Task: estimate the DFT-r2SCAN result for a Cl atom occupying an O lattice site neighboring a Ga atom occupying a Zr lattice site (ClO–GaZr) in monoclinic zirconium dioxide (charge state -2, at the O site coordinated by 3 Zr at 2.05–2.16 Å).
Answer: Zr Bader charge (one atom, 3.1 Å from the defect center) 2.60 e, mean Bader charge on 2 O atoms at 3.4 Å from the defect centre -1.31 e, Zr Bader charge (one atom, 3.4 Å from the defect center) 2.67 e, Bader charge of one O atom 3.5 Å from the defect center (lower value of the 2 types at that distance) -1.35 e, partial charge q from Bader analysis of one O atom 3.5 Å away from the defect center, the higher in signed value of 2 types there -1.29 e and Zr Bader charge (one atom, 3.6 Å from the defect center) 2.63 e